Crystal  Space group  System  Functional  Remark  Result
In4Ag5  P-1, triclinic  -  r²SCAN+D3(BJ)-ATM  -  density of states N(E) averaged over approximately E_F ± 0.4 eV 0.318 states/eV per atom
Cu2AuMg(100) slab  I4/mmm, tetragonal  5.8 Å thick film  hybrid DFT (HSE06)  doubtful: it includes the strain energy of another functional's geometry  surface formation energy 1.18 J/m²
GaAl2As3  P63mc  (10-10) surface, 10.4 Å film  EV93  -  electron affinity (EA) 3.43 eV
VMgO3  Cmcm, orthorhombic  -  DFT (PBEsol)  -  Debye temperature from elastic wave velocities 477.9 K
InCu4Au  F-43m, cubic  neutral V_Cu defect, supercell of 24 atoms  DFT (r2SCAN)  -  average outward movement of the atoms coordinating the defect site -0.077 Å; largest displacement of a host atom 0.114 Å
beta-InSe  -  Na_In defect, 1-in-16 replacement  rVV10  -  calculated HOMO-LUMO gap 0.000 eV
YLaSeS(11-20) slab  R3m, rhombohedral  12.1 Å thick film  DFT (r2SCAN)  -  vacuum work function 2.33 eV
HgPH3  P21/m, monoclinic  two-dimensional (2D) nanosheet, 1L  rVV10  -  electron affinity (EA) 3.11 eV
Ir3Ga2Al  P4/mmm  -  DFT (PBEsol)  -  formation energy from the elements -0.57 eV atom⁻¹
InGa4Te7  Pmn21  neutral Ga-on-Te antisite (site 4 of 4), 24-atom cell, from the pure elements  PET-OMat-S (machine-learned potential)  -  formation energy 1.03 eV
Al5RhZr  P4/mmm, tetragonal  neutral V_Rh defect, supercell of 28 atoms  hybrid DFT (HSE06)  -  density of states N(E) averaged over approximately E_F ± 0.4 eV 0.267 states/eV per atom
Ta2NbVN4  Pmm2  neutral Nb vacancy, 32-atom cell, from the pure elements  r²SCAN-L  doubtful: it includes the strain energy of another functional's geometry  formation energy 3.89 eV
Co2YSi2  I4/mmm, tetragonal  -  MS-B86bl  -  density of states N(E) averaged over approximately E_F ± 0.2 eV 0.420 states/eV per atom
HfPtSe2Te2  P-3m1  neutral Hf vacancy, 24-atom cell  r²SCAN+rVV10  -  average outward movement of the atoms coordinating the defect site -0.051 Å; largest displacement of a host atom 0.054 Å
AlWO4  Cmmm, orthorhombic  B_O defect (next to 1 Al and 2 W), dopant: B, 12.5%  r²SCAN+SOC  -  density of states N(E) averaged over approximately E_F ± 0.4 eV 0.271 states/eV per atom
Nb2GaC MAX phase  P63/mmc  W substituting for Nb, 1 in 16  hybrid DFT (HSE06)  -  density of states N(E) averaged over approximately E_F ± 0.4 eV 0.311 states/eV per atom